Simulation summary

Crystal, Space group, Theory, G_VRH [GPa], Polycrystalline Young's modulus (Hill) [GPa], Γ-point frequency of the computational cell's topmost phonon branch [cm^-1], Poisson's ratio (Voigt–Reuss–Hill average), Longitudinal sound velocity v_l (polycrystalline) [km s⁻¹], Transverse elastic wave velocity in the polycrystal [km s⁻¹]
tetragonal MgZnSi₂As₄, I-4, PET-OMat-S+D3(BJ) (machine-learned potential), 34.84, 89.41, 394.8, 0.283, 5.271, 2.898